First-principles data

| formula | space group | functional | result |
|---|---|---|---|
| C₁₁H₂₀AuClN₂ | C2/c, No. 15 | r2SCAN+rVV10 shifted to the HSE06 gap | refractive index in the long-wavelength limit 1.68; ε_inf 2.83; index of refraction at 589 nm 1.71; long-wavelength birefringence 0.165; Δn(589 nm) 0.181; V-number 37 |
| Sm₅Ru₂O₁₂ | C2/m, No. 12 | r2SCAN shifted to the HSE06 gap | refractive index in the long-wavelength limit 2.29; ε_inf 5.25; index of refraction at 589 nm 2.81; long-wavelength birefringence 0.341; Δn(589 nm) 1.381; absorption threshold for vertical transitions at α = 1 μm⁻¹ 2.20 eV |
| CsRb2AsF6 | P21/c | r2SCAN shifted to the HSE06 gap | refractive index in the long-wavelength limit 1.55; ε_inf 2.41; index of refraction at 589 nm 1.57; long-wavelength birefringence 0.006; Δn(589 nm) 0.007; V-number 41 |
| LiCaAlN2 | P21/c | r2SCAN shifted to the HSE06 gap | refractive index in the long-wavelength limit 2.12; ε_inf 4.50; index of refraction at 589 nm 2.19; long-wavelength birefringence 0.066; Δn(589 nm) 0.074; V-number 24 |
| Te₂O₅ (tellurium pentoxide) | P2₁, No. 4 | r2SCAN shifted to the HSE06 gap | refractive index in the long-wavelength limit 2.04; ε_inf 4.17; index of refraction at 589 nm 2.12; long-wavelength birefringence 0.168; Δn(589 nm) 0.204; V-number 18 |
| Rb₃Li₂UBr₉ | P3̄m1, No. 164 | r2SCAN+U shifted to the HSE06 gap | refractive index in the long-wavelength limit 1.74; ε_inf 3.01; index of refraction at 589 nm 1.77; long-wavelength birefringence 0.007; Δn(589 nm) 0.009; V-number 26 |
| BaSr₂Ge₃O₉ | P1̄, No. 2 | r2SCAN shifted to the HSE06 gap | refractive index in the long-wavelength limit 1.73; ε_inf 3.00; index of refraction at 589 nm 1.75; long-wavelength birefringence 0.014; Δn(589 nm) 0.014; V-number 49 |
| SrUBr₆ | C2/c, No. 15 | r2SCAN+rVV10 shifted to the HSE06 gap | refractive index in the long-wavelength limit 1.75; ε_inf 3.08; index of refraction at 589 nm 1.79; long-wavelength birefringence 0.028; Δn(589 nm) 0.032; V-number 32 |